## Sb-for-Ge substitution at site 4 in plane 3 of the a-Ti0.33(Si,Ge)0.67-on-Si0.5Ge0.5 contact (coordination 1 Ti + 1 Ge + 3 Si, sample 4)
a tunnelling model on r²SCAN (VASP, relaxed) results
log10 of the contact resistivity in Ω cm²: -9.32

## a (10-11) grain boundary in Ru with S for its roomy atom
r²SCAN (our DFT code, on a learned potential's structure) results
specific resistance: 0.6209 fΩ m²

## Ga-doped a-Ti0.50Si0.50/Si contact (sample 1, dopant on Si site 5 in the film, coordination 5 Ti + 3 Si)
r²SCAN (VASP, unrelaxed) results
segregation energy from the bulk: -0.63 eV
shift of the electron barrier: 0.0173 eV

## Σ9(114) grain boundary in Cu with C at interstitial site 1 and S at the tight substitutional site
PET-MAD (a learned potential) results
segregation energy per defect: 0.268 eV
boundary energy: 1.00 J/m²
excess volume: 0.998 Å

## O2/K(110) (clean surface)
PET-MAD (a learned potential) results
O2 dissociation barrier: 0.00 eV
O2 dissociative adsorption energy: -7.57 eV

## (20-21) grain boundary in Ru with C substituted at the small-volume site
r²SCAN (our DFT code, on a learned potential's structure) results
specific resistance: 0.7502 fΩ m²

## In for Si in plane 3 (site 4, with 4 Si as neighbours) at a contact of amorphous Ti0.62Si0.38 on Si, sample 1
r²SCAN (VASP, relaxed, force limit: 0.01, spin orbit: False) results
segregation energy from the bulk: -0.804 eV
shift of the electron barrier: 0.326 eV
volume added by the dopant: 6.92 Å³

## atomic oxygen on a Pt monolayer on Rh/Pt(111)
PET-MAD (a learned potential) results
O adsorption energy at 1/4 ML: -1.90 eV
O adsorption energy from 1/4 to 1/2 ML: -1.42 eV
O adsorption energy from 1/2 to 1 ML: -0.334 eV
upright O vibration at 1/4 ML: 418 cm⁻¹